Within r²SCAN, diffusion of the Si self-interstitial along the coincidence interface of B20 CoSi(001) with TiN(001) (domain-matched at 4:9 surface unit cells, 0° twist, TiN carrying strains of -2.4% and -2.4%) (remark: this method missed its lab check; an idealized interface; the host has moments that may be an artifact; not relaxed in its magnetic state; r2SCAN probably overstates its magnetism; the interface was relaxed in a higher electronic state) is found to have a migration barrier (along [100]) of 2.31 eV and a migration barrier (along [010]) of 2.06 eV.
Within HSE06 ΔSCF on r²SCAN+rVV10 geometries, a C atom (in CH3; bonded to 3 H, and to Ge of the surface) of reacted GaMe3 (split into C2H6ClGa (with Cl from the slab, on Cl) and CH3 (on Ge)) on Si₀.₅Ge₀.₅(100)-2×1 with 1 ML of Cl (one on every dimer atom) (areal coverage of 0.82 per square nanometer) (remark: its lab check passed, but had no case like this; one random arrangement of the alloy; other products may be lower) is found to have a core-level C 1s binding energy (from the vacuum level of the adsorbate-free surface, calibrated to one measured line) of 289.44 eV.
The etch step (*Ge)(*GeH)2Ge• + ClF3(g) → (*Ge)(*GeH)2GeF + ClF2(g) (the dangling bond taking F from ClF3) on (110) surface of germanium with every outermost atom terminated by a single hydrogen atom (1.36 nm² surface cell) was studied in HSE06-D3(BJ)//r²SCAN+rVV10 (remark: this method missed its lab check on barriers; a structure isn't fully relaxed; no saddle was found; other bonds change too; semilocal DFT tends to lower or remove radicals' barriers), where its overall barrier (largest rise from any state to a later one, desorption included) equals 2.09 eV.
The band of the rock of CH2 bonded to C and Zn (mixed with the motion of the slab's own bonds; one mode per cell) at the reacting site after the step O-SiMe3* + ZnEt2 → O-ZnEt* + SiMe3Et (earlier: SiMe3(NMe2) binds at O-H and loses NMe2 as HNMe2) on α-cristobalite SiO₂(101) slab bearing 4.9 single silanols (≡Si-OH) per square nanometer of surface (cell area 1.6 nm²) was studied in rev-vdW-DF2 (remark: not checked against measurements; the product may have lower forms; less sure, as it couples to atoms that were held), where its infrared intensity (per cell, field normal to the surface) equals 2.9 km/mol.
Within ωB97M-V//r²SCAN+rVV10, the ligand transfer F* + BI3 → I* + BFI2, which hands I to a top Zn atom (originally bonded to 4 F and 1 O) on surface-fluorinated wurtzite ZnO(101̄0), θ(F) = 11.9 nm⁻² (1.34 nm² surface cell) (remark: r2SCAN+rVV10 missed its lab check on barriers; a higher saddle may lie on the way; the surface is metastable, as it has a lower form) is found to have an activation barrier (from the adsorbed state) of 0.12 eV, a transition-state energy (relative to the separated reactants) of -1.36 eV and a reverse barrier (from the adsorbed products) of 0.27 eV.
gaseous LaBr2(NH2) (name: amidodibromolanthanum) was studied in binary-encounter-Bethe (BEB) theory on G0W0 levels//ωB97X-D3(BJ) (remark: not checked against measurements), where its electron-impact ionization rate coefficient (Maxwellian electrons, kT = 2 eV) equals 8e-16 m³/s, its electron-impact ionization rate coefficient (Maxwellian electrons, kT = 3 eV) equals 6e-15 m³/s, its electron-impact ionization rate coefficient (Maxwellian electrons, kT = 5 eV) equals 3.4e-14 m³/s and its electron-impact ionization rate coefficient (Maxwellian electrons, kT = 10 eV) equals 1.5e-13 m³/s.
the surface reaction CH₂(ads) + O(ads) → CH(ads) + OH(ads) on Ir(100) was studied in harmonic transition-state theory on RPBE//rev-vdW-DF2, where its log10 of the backward rate constant in s⁻¹ (300 °C, per site at unit coverages) equals 1.6.
rutile TiO₂ with 2 Sc_Ti and 1 V_O per 24-f.u. cell (most stable ordering identified (P1), optimized at zero stress, undistorted rutile axes labeled so that a ≤ b) was studied in GGA-PBEsol (remark: not checked against measurements; undoped rutile TiO2 comes out much too soft; includes local shifts around the defects), where its mean polar displacement of Ti along a equals 0.002 Å, its mean polar displacement of Ti along b equals 0.008 Å and its mean polar displacement of Ti along c equals 0.005 Å.
a Ga vacancy near the interface of pseudomorphic Al0.25Ga0.75N on GaN(0001) (3.6 Å into the GaN from interface 1, the Ga face, (0001), of GaN against Al0.25Ga0.75N, at a site bonded to 4 N) was studied in HISS (remark: one site in one model; the defect moves or rebonds away from this site; includes a wider rearrangement of the stack; the same calculation in HSE06 missed its lab check), where its transition level above valence band of GaN (+4/+3) equals 0.35 eV.
Within r²SCAN+rVV10, the etch step (*Si)(*SiH)2Si• + C2F6(g) → (*Si)(*SiH)2SiF + CF3(CF2)(g) (the dangling bond taking F from C2F6) on (110) surface of silicon with every outermost atom terminated by a single hydrogen atom (1.25 nm² surface cell) (remark: its k-points omit Γ, so the gap may be too wide) is found to have a highest occupied level of the slab (before the step, relative to vacuum) of -5.07 eV, a lowest unoccupied level of the slab (before the step, relative to vacuum) of -3.87 eV and a highest occupied level of the slab (after the step, with any gaseous product gone, relative to vacuum) of -5.45 eV.
CH₄(ads) → CH₃(ads) + H(ads) on the Rh(100) surface was studied in r²SCAN+rVV10//rev-vdW-DF2 (remark: not checked against measurements), where its reaction energy (each species adsorbed separately) equals -0.27 eV.
Ir on Te's site in α-TeO2 (P41212) was studied in r²SCAN with HSE06 band edges (remark: spin-orbit coupling matters here, and is left out; less sure for a partly filled d or f shell; the host's gap may be too narrow), where its transition level above valence band (+2/+1) equals 1.00 eV, its transition level below conduction band (+2/+1) equals 3.16 eV, its transition level above valence band (+1/0) equals 1.40 eV, its transition level below conduction band (+1/0) equals 2.77 eV, its transition level above valence band (0/-1) equals 1.88 eV and its transition level below conduction band (0/-1) equals 2.29 eV.